DFT results

According to GGA-PBE, PdSn₄ in Ccce has a rigidity modulus of 21 GPa and a Young's modulus of 56 GPa. According to DD-r²SCANH with spin-orbit coupling, Cu₃ScS₃ in R3̄ has an E_g^dir − E_g (DD-r2SCANH) of 0.20 eV. At the r²SCAN level, SrP2N4 in Imm2 shows an E_f of -1.03 eV atom⁻¹. According to r²SCAN, LiLuO₂ in Pnma has a density of 7.62 g cm⁻³, an E_compound − E_competing phases of -27 meV atom⁻¹ and a cohesive energy of the solid of 6.08 eV atom⁻¹. According to GGA-PBE, SrIr₂Be₂ in I4/mmm has a volume of 17.8 Å^3/atom. At the r²SCAN level, Na5LiSi2O7 in P1 (metal: Na) shows an onset voltage of reduction relative to sodium of 0.06 V, a theoretical Na capacity of the first reduction plateau of 116 mAh/g, an oxidation potential vs. Na metal of 2.58 V and a Q_ox (first step, Na extraction) of 123 mAh/g. According to r²SCAN+D4, Ge₂S₃I₂ in P3̄ has an E_f of -0.37 eV atom⁻¹. At the GGA-PBE level, LuCuSi in P6₃/mmc shows an E_f of -0.63 eV atom⁻¹. According to r²SCAN, CaC2-type LuC2 in I4/mmm has a density of 8.67 g cm⁻³, an E_compound − E_competing phases of 102 meV atom⁻¹, a cohesive energy of the solid of 6.83 eV atom⁻¹ and a N(E_F) of 0.22 per eV per atom. Measurements on it find a density of 8.728 g/cm³ (X-ray). At the DD-r²SCANH with spin-orbit coupling level, AgIn₅Se₈ in P4̄2m shows an E_g^dir − E_g (DD-r2SCANH) of 0.06 eV. According to r²SCAN, MoMnOsGa in I4̄m2 has a volume of 14.4 Å^3/atom. At the r²SCAN level, UPt₂Au₂ in I4/mmm shows a volume of 18.6 Å^3/atom. According to GGA-PBEsol, Lu₃Hf₄Nb₃O₂₀ in P1̄ has an E_f of -3.33 eV atom⁻¹. According to r²SCAN+U, K2CoBr4 in P21/m has a volume of 33.6 Å^3/atom. According to r²SCAN, LuAlB₂O₆ in C2/c has an electronic contribution to the dielectric constant from r2SCAN of 3.38. At the r²SCAN level, ordered SrTe₀.₅S₀.₅ in R3̄m shows an electronic contribution to the dielectric constant from r2SCAN of 4.91. According to r²SCAN, YTiB4 in Cmmm has a max. atomic moment of 0.26 Bohr magnetons, a magnetization of 0.09 T, a magnitude of the spin polarisation of the Fermi-level density of states of 31 % and a FM stabilisation energy against the most favourable competing order of 9 meV per magnetic atom. At the r²SCAN+rVV10 level, LiPrZnSb₂ in P2₁/m shows a density of 5.83 g cm⁻³, an E_compound − E_competing phases of 37 meV atom⁻¹ and a N(E_F) of 0.03 per eV per atom. According to r²SCAN+rVV10, K2Zr(PO4)2 in P-3m1 has a magnetic moment of 0.00 μ_B/atom. According to r²SCAN+U, Ruddlesden–Popper Sr3V2O7 in I4/mmm has a computed minimum direct band gap of 0.60 eV. According to r²SCAN, KMn3O6 in P2/m has a volume of 12.9 Å^3/atom. At the r²SCAN level, SrRuSbF in P4/nmm shows a magnetic moment of 0.00 μ_B/atom. According to r²SCAN, PtCd₃Zn in R3̄m has a density of 8.76 g cm⁻³, an E_compound − E_competing phases of 32 meV atom⁻¹, a cohesive energy of the solid of 2.33 eV atom⁻¹ and a N(E_F) of 0.22 per eV per atom. According to GGA-PBE, YBiSe₃ in P2/m has a volume of 31.9 Å^3/atom.